Simulation summary

Formula; Space group; System; Method; Calculated minimum direct band gap [eV]; experimental value
ordered Sn0.25Si0.75O2; Immm; -; WC; 3.529; -
2H-aluminum nitride; -; at 10 GPa; LDA (VWN); 4.522; AlN (wurtzite, P63mc) at ambient pressure: band gap 6.2 eV (298 K)
Tl3ClBr2; P-6m2; +2.4% biaxial strain in the (0001) plane; rSCAN; 2.369; -
wurtzite AlAs; P63mc; -; GGA-PBEsol; 1.700; AlAs (F-43m): smallest direct gap 2.9 eV (300 K)